- the gas-phase dissociative ionization e⁻ + NH2OH → H2NO⁺ + H + 2 e⁻, parent molecule: hydroxylamine: ωB97M-V//ωB97X-D3(BJ) thermochemical threshold Eth(0 K) 12.34 eV
- vapor-phase conversion of IrCl(CO)3 and Zn(C2H5)2 into Ir(C2H5)(CO)3 and Zn(C2H5)Cl by exchange of ligands: ωB97X-D3(BJ) length of the reacting Ir–Cl bond in the first reactant 2.33 angstrom, Ir–Cl Mayer bond order in the first reactant (reacting bond) 0.75, Hirshfeld charge of Ir in the first reactant 0.00 e, second reactant's reacting Zn–C bond length 1.96 angstrom, Mayer's bond order for the reacting zinc-carbon bond in the second-listed reactant 0.97, zinc partial charge in reactant 2 (Hirshfeld scheme) 0.48 e
- a-InGaZnO4 obtained at a quenching rate of 3 K ps⁻¹, In atom (bonded to 5 O at 2.04 to 2.31 Å), no defects, quench #7: r²SCAN (remark: such values missed their lab check, which had only other elements; a learned potential made the glass) ¹¹⁵In C_Q 293 MHz, η (EFG) 0.51
- a-HfO2 surface, no adsorbates, etch step (*F)3(*O)2(*OH)HfF → the surface without it + HfF4(g) (HfF4 leaving; once the site has reacted with 4 HF), surface area of 1.19 nm² per cell: HSE06-D3(BJ)//r2SCAN+rVV10 (remark: not checked against measurements; one patch of a glass that a learned potential made; the products lie above the transition state; the saddle covers only part of the step) E_act 1.77 eV, overall barrier including desorption (largest rise from any state to a later one) 3.71 eV
- gaseous ZrCl3(OAc)⁻, doublet, anion of: (acetato)trichlorozirconium: ωB97X-D3(BJ) Zr partial atomic charge (Hirshfeld) 0.41 e, lowest Hirshfeld partial charge on any Cl atom -0.37 e, max. Hirshfeld charge on one Cl atom -0.33 e, Hirshfeld charge on the acetato ligand -0.38 e, Hirshfeld Nα − Nβ for the Zr atom 0.81, minimum Hirshfeld spin population on any Cl atom 0.02
- gas-phase EI fragmentation ZrOF2 + e⁻ → [ZrOF]⁺ + F + 2e⁻: B2GP-PLYP-D3(BJ)//ωB97X-D3(BJ) (remark: not checked against measurements) thermochemical threshold Eth(0 K) 13.63 eV
- gas-phase reaction MoO(NMe2)4 → Mo(O)H(NMe2)3 + MeN=CH2: ωB97M-V//PBE0-D3(BJ) (remark: not checked against measurements) enthalpy of reaction at 298 K 89.5 kJ mol⁻¹, ΔG_rxn at 298 K and 1 bar 36 kJ mol⁻¹, ΔG_rxn at 500 K and 1 bar 0.0 kJ mol⁻¹, ΔG_rxn at 700 K and 1 bar -36 kJ mol⁻¹
- OH- and NH-terminated β-Si3N4(0001) (6.0 OH/nm², 6.0 NH/nm²), reaction O-H* + MoCp2H2 → O-MoH(C5H5)2* + H2 (MoCp2H2 = bis(cyclopentadienyl)dihydridomolybdenum), A = 1.50 nm² per cell: rev-vdW-DF2//r2SCAN+rVV10 (remark: r2SCAN+rVV10 missed its lab check on barriers; the slab has a lower form) transition-state energy relative to the adsorbed state 1.55 eV, ΔETS (vs. separated reactants) 0.81 eV
- the a fault with a vector of about [0.59 -0.59 0.59], which began as the antiphase boundary on (1 2 1) with displacement vector 1/2[1 -1 1] in CsCl-type RuAl: r²SCAN (remark: not checked against measurements; it slid to another displacement vector as it relaxed) APB energy 0.943 J m⁻²
- electron-attachment-induced cleavage of vapor-phase RhCl(CO) into neutral Rh(CO) and the atomic chlorine anion: PBE0-D3(BJ)//ωB97X-D3(BJ) (remark: not checked against measurements; a ground state's spin is unsure) thermochemical threshold Eth(0 K) -0.12 eV
- the gas-phase dissociative ionization e⁻ + SiMe3(NiPr2) → SiMe3 + NiPr2⁺ (rearranged) + 2 e⁻: PBE0-D3(BJ)//ωB97X-D3(BJ) (remark: not checked against measurements) thermochemical threshold Eth(0 K) 8.87 eV
- amorphous In-Ga oxide (In:Ga = 1:2), In atom (neighbours O at 2.08, 2.10, 2.11, 2.11 and 2.32 Å; nearest metal Ga at 3.02 Å; 2.17 Å from the defect) at an O vacancy (charge +1; the missing O was bonded to 4 In; nearest metals In at 2.2 Å, In at 2.3 Å, In at 2.3 Å, Ga at 3.3 Å and Ga at 3.6 Å): HSE06 on r2SCAN geometries (remark: not checked against measurements; a learned potential made the glass; it may ionize in a larger cell; this method's Ga and In couplings were 30 to 70% too small in two measured radicals; the isotropic part lacks core polarization; this form is never the stable one in HSE06) isotropic ¹¹⁵In HFCC 402 MHz, smallest-magnitude principal value of the ¹¹⁵In hyperfine tensor 394 MHz, ¹¹⁵In hyperfine interaction along the principal axis of second-strongest coupling 396 MHz, principal ¹¹⁵In hyperfine coupling constant of greatest magnitude 415 MHz